Computed values

r2SCAN+rVV10 predicts that the band of the rock of GeH3 bonded to Ge (4 modes per cell) at the reacting site after the step Ge2H6(g) → GeH3* + GeH3* (at two bonded surface atoms (bare Ge and bare Ge)) on otherwise hydrogen-terminated Si(110) surface (1.3 nm² cell) (remark: the product may have lower forms) has a harmonic wavenumber of the band's lowest mode of 458 cm-1 and a harmonic wavenumber of the band's highest mode of 480 cm-1.
RPBE on rescaled r2SCAN geometries predicts that a freestanding (0001) thin film (t = 1.28 nm) of WC (P-6m2, hexagonal) (9 atomic layers, both faces W-terminated, with 6.8 Cl atoms/nm² adsorbed in an ordered layer on the top face, 300 K, current along [1-100]) (remark: not checked against measurements; the adsorbed atoms are so close that they probably repel and overlap) has a ballistic conductance per width of 5.98 G₀/nm, a ballistic conductance per cross-sectional area of 0.360 ×10¹⁵ S/m², a ratio to the bulk's ballistic conductance per area of 1.31, a ratio to the bulk's conductivity (at the same constant relaxation time) of 1.06 and a ratio to the clean film's ballistic conductance (along the same crystal direction) of 0.899.
r2SCAN+rVV10 predicts that an unsupported (101) nanosheet comprising 8 cationic layers of orthorhombic Pca21-HfO₂ (polar axis c, at -1.5% biaxial strain, bare) (remark: not checked against measurements; it may have no barrier to the lower form; only metastable; the k-mesh can miss a band edge) has an ionisation energy (polarization's positive face) of 3.94 eV, an ionisation energy (polarization's negative face) of 6.81 eV, an electron affinity (polarization's positive face) of 1.64 eV, an electron affinity (polarization's negative face) of 4.51 eV and a calculated band gap (counting any surface states) of 2.30 eV.
rev-vdW-DF2 predicts that the reaction SiH3CH3* → CH3* + SiH3* on Ru/Si-terminated CsCl-type RuSi(110) precovered with 2.1 tmm per nm² (0.97 nm² cell, tmm: trimethylenemethane) (remark: the surface itself rearranges) has a C-Si distance in the transition state (breaking bond) of 2.33 Å, a magnitude of the transition state's imaginary frequency (rigid slab) of 177 cm-1, a net Bader charge on the adsorbate in the transition state of -0.08 e and a zero-point correction to the forward barrier of -0.05 eV.
optB88-vdW//rev-vdW-DF2 predicts that AlHF₂(a) → AlHF(a) + F(a) on RuAl(110)-Al/Ru (remark: the same calculation in rev-vdW-DF2 missed its lab check; the top lies below the separated reactants or products) has an activation barrier from the adsorbed reactant of 0.51 eV and an energy of the transition state relative to the gas-phase reactant of -2.13 eV.
RPBE//rev-vdW-DF2 gives the reaction Ir(CH2CHCH2)(CO)3(g) + 17/4 O2(g) → Ir(s) + 3 CO2(g) + 3 CO(g) + 5/2 H2O(g) (remark: this method missed its lab check, putting depositions too far uphill) an electronic reaction energy of -15.78 eV, a reaction free energy with each gas at 1 bar (200 °C) of -17.82 eV, a reaction free energy with each gas at 1 bar (300 °C) of -18.24 eV and a reaction free energy with each gas at 1 bar (400 °C) of -18.65 eV.
RPBE on r2SCAN geometries predicts that the Na_Ru defect in Ru₂Al₃ (I4/mmm, tetragonal) (rich limits set by the pure elements or spontaneous vacancies, ignoring other compounds) (remark: not checked against measurements) has a solution energy (Ru-rich, Na from bulk Na) of 3.42 eV and a solution energy (Al-rich, Na from bulk Na) of 1.74 eV.
HSE06 + one-dimensional multiphonon theory gives the Sb_Hf defect in ordered Hf₀.₅Zr₀.₅O₂ (Pc, monoclinic) (net spin 1 μB at charge -2 and 0 μB at charge -3, in a metastable form at charge -2) (remark: one charge is never the lowest (negative U); the same atoms are lower as another defect; such values missed their lab check badly, and real capture can be far faster) a direct multiphonon capture cross-section at 300 K (electron capture at charge -2) of 7.9e-19 cm², a direct multiphonon capture cross-section at 150 K (electron capture at charge -2) of 9.1e-20 cm², a direct multiphonon capture cross-section at 450 K (electron capture at charge -2) of 2e-18 cm², a direct multiphonon capture coefficient at 300 K (electron capture at charge -2) of 6.9e-12 cm³/s and an activation energy of the capture cross-section near 300 K (electron capture at charge -2) of 0.07 eV.
optB88-vdW on rev-vdW-DF2 geometries predicts that an ordered monolayer of the phosphonic acid C8H19O3P (R-PO(OH)2 → RPO3H* + ½ H2, R = octyl) on adsorbate-free Al(111) surface (4.15 molecules per nm², 2 per cell) (remark: this kind of calculation missed its lab check; such changes were mostly too negative; noisy by about 0.05 eV; a thicker slab binds a little more weakly) has a change in work function on coating of -1.76 eV.
r2SCAN on HSE06 geometries gives the Ni_B defect in c-BN (charge 0, spin 3/2, about Td symmetry, nucleus: B with 4 N at 1.56 to 1.57 Å, 4.44 Å from the atom with the most spin, mean of 12 alike) a quadrupole coupling eQVzz/h of ¹¹B of -0.08 MHz and a net spin on the atom (in its Voronoi cell) of -0.001 electrons.
PBEsol (partly with r2SCAN force constants) + T-matrix and Boltzmann transport gives the Moᵢ defect in zincblende BAs (neutral) (remark: the same calculation in r2SCAN missed its lab check; rough, as it's largely extrapolated to long waves; from a small supercell, whose images affect the defect strongly; the force constants are rough) a lattice thermal conductivity at 300 K (1e21 defects/cm³) of 31.8 W/(m K).
DD-PBE0 on HSE06 geometries gives the (Al_La + V_O) complex in A-La₂O₃ (charge -2, spin 1, on the O site with 4 La at a mean 2.39 Å, about C1 symmetry, nucleus: Al with 3 O at 1.83 to 1.86 Å, part of the defect, 3.91 Å from the atom with the most spin) (remark: the ground state is unsure; probably depends on the cell's size) a quadrupole coupling eQVzz/h of ²⁷Al of 8.52 MHz and a net spin on the atom (in its Voronoi cell) of 0.006 electrons.